[DFT (r2SCAN)] Au10Ga2Al33N35 (P3m1), wavelength: 555, thickness: 200: yellowness b* = -9, chroma C* = 9, share of sunlight that a flat surface absorbs = 62 %, transmittance of daylight through a film 200 nm thick = 9 %, width of the hyperbolic range of photon energy = 0.50 eV, contrast of the reflectance between polarisations at 555 nm = 1 points
[DFT (r2SCAN)] Hf4C3 (C2/m), wavelength: 3000, thickness: 10: yellowness b* = 2, chroma C* = 2, share of sunlight that a flat surface absorbs = 53 %, transmittance of daylight through a film 10 nm thick = 34 %, width of the hyperbolic range of photon energy = 0.00 eV, contrast of the reflectance between polarisations at 3000 nm = 22 points
[DFT (r2SCAN)] ScAg3 (I4/mmm), wavelength: 633, thickness: 10: yellowness b* = 4, chroma C* = 7, share of sunlight that a flat surface absorbs = 42 %, transmittance of daylight through a film 10 nm thick = 39 %, width of the hyperbolic range of photon energy = 0.00 eV, contrast of the reflectance between polarisations at 633 nm = 17 points
[DFT (r2SCAN)] Sc3SeS3 (Cm), wavelength: 1000, thickness: 10: yellowness b* = -11, chroma C* = 11, share of sunlight that a flat surface absorbs = 74 %, transmittance of daylight through a film 10 nm thick = 80 %, width of the hyperbolic range of photon energy = 0.18 eV, contrast of the reflectance between polarisations at 1000 nm = 10 points